Simulation summary

Within r2SCAN+SOC, Cs2PbCl2Br2 in I4/mmm is found to have a theoretical lowest direct bandgap of 2.066 eV.
Within optPBE-vdW, a (100)-oriented slab of Fr4OCl2 (thickness t ≈ 14 Å (ordered-cell indices), Cs substitution at the outermost Fr sites) is found to have a theoretical lowest direct bandgap of 0.155 eV.
Within GW (G0W0 from r2SCAN), a sheet of SnZrO3 in R-3 (2 layers) is found to have a theoretical lowest direct bandgap of 5.146 eV.
PbSe (lead monoselenide) in P63/mmc was studied in DFT-HSE06, where its theoretical lowest direct bandgap equals 0.173 eV. In the lab, PbSe (rocksalt, Fm-3m) shows a smallest direct gap of 0.29 eV (300 K, direct).
Within HISS, the BaZnTiSe4 (100) surface in P4/nbm (8.1 Å thick) is found to have a theoretical lowest direct bandgap of 3.365 eV.
the LiSrP (11-20) surface in P-6m2 (6.4 Å thick) was studied in DFT-PBEsol, where its theoretical lowest direct bandgap equals 0.169 eV.
the Ag3PSe4 (100) surface in Pmn21 (3.9 Å thick) was studied in DFT-r2SCAN, where its theoretical lowest direct bandgap equals 1.584 eV.
Within r2SCAN+rVV10, an ultrathin sheet of 2H-tungsten(IV) telluride (2 ML) is found to have a theoretical lowest direct bandgap of 1.117 eV.
Within N12-SX, a sheet of Hf3ZrS8 in R-3m (1 layer) is found to have a theoretical lowest direct bandgap of 2.148 eV.
Within DFT-HSE06, B2NP in Pmc21 is found to have a theoretical lowest direct bandgap of 1.762 eV.
the ZrPd2O6 (11-20) surface in P-31m (7.6 Å thick) was studied in HISS, where its theoretical lowest direct bandgap equals 2.376 eV.
the Cu2HgGeSe2Te2 (110) surface in Fmm2 (11.9 Å thick) was studied in DFT-HSE06, where its theoretical lowest direct bandgap equals 0.620 eV.
the 2H-copper(I) aluminate (10-10) surface in P63/mmc (4.9 Å thick) was studied in DFT-HSE06, where its theoretical lowest direct bandgap equals 4.048 eV.
InGa3P3Sb in P3m1 was studied in DFT-HSE06, where its theoretical lowest direct bandgap equals 0.284 eV.
the MgHg4Te5 (010) surface in R3m (6.9 Å thick) was studied in AM05 (remark: doubtful: the cell's symmetry or starting geometry may have kept it from a lower structure), where its theoretical lowest direct bandgap equals 1.310 eV.
The (100) surface of Cs2OsO2Cl4 in I4/mmm (7.2 Å film) was studied in DFT-HSE06, where its theoretical lowest direct bandgap equals 3.443 eV.